According to PET-OMAD-S+D3(BJ) (machine-learned potential), ZrSn₂S₆ (P3̄1m, #162) has a formation energy of -0.89 eV per atom.
According to r2SCAN meta-GGA, Ga₄AlAs₄Sb (R3m, #160) has a formation energy of -0.42 eV per atom.
At the MACE-MPA-0 (machine-learned potential) level, TaTi₅WCo₅ (Imm2, #44) shows a formation energy of -0.29 eV per atom.
At the SevenNet-l3i5+D3(BJ) (machine-learned potential) level, RhAl₃S₆ (R3̄, #148) shows a formation energy of -0.98 eV per atom.
At the GGA-PBEsol level, In₂SnMoO₈ (Cmmm, #65) shows a formation energy of -1.75 eV per atom.
According to GGA-PBEsol, MgLaNiAl (Cmc21) has a formation energy of -0.40 eV per atom.
According to GGA-PBEsol, Mg2Ni10AsP3 (C2) has a formation energy of -0.48 eV per atom.
According to GGA-PBEsol, Co₅CuGa₄ (P4/mmm, #123) has a formation energy of -0.21 eV per atom.